Crystal	Symmetry	Functional	Remark	Highest zone-center phonon [cm-1]
Li$_2$TiO$_3$	Imm2, #44	HSE06	without LO-TO splitting	653
TlGeCl$_3$	R3c, #161	r²SCAN	without LO-TO splitting	309
Tl$_2$CdSiSe$_4$	I$\bar{4}$2m, #121	r²SCAN+rVV10	without LO-TO splitting	400
LiPbLaCl$_6$	P3, #143	r²SCAN+rVV10	without LO-TO splitting	248
NaBeP	P4/nmm	r²SCAN	without LO-TO splitting	600
rhombohedral YOF	-	r²SCAN	without LO-TO splitting	484
LiBeP	P4/nmm, #129	r²SCAN+rVV10	without LO-TO splitting	632
Pb3(CN2)S2	Cmc21	r²SCAN+rVV10	without LO-TO splitting	2015